Calculated properties

Q: What does r2SCAN ΔSCF on r2SCAN+rVV10 geometries give for a surface Ru atom (bonded to 9 Ru, and to Cl and W of the adsorbate; 0.1 Å above the adsorbate-free surface's top heavy atom; one of 2 alike) beside intact adsorbed WCl5 on bare (0001)-oriented ruthenium surface (adsorbed at an areal density of 0.99/nm²) (remark: its lab check passed, but had no case like this; at best metastable, as a reacted form is lower)?
A: The Fermi-referenced Ru 3d5/2 XPS binding energy calibrated to a single measured peak is 279.77 eV, the Ru 3d5/2 CLS relative to the substrate component is -0.22 eV, the initial-state contribution to the Ru 3d5/2 core-level shift relative to the substrate peak is -0.19 eV and the final-state (screening) contribution to the Ru 3d5/2 binding energy shift from the substrate line is -0.03 eV.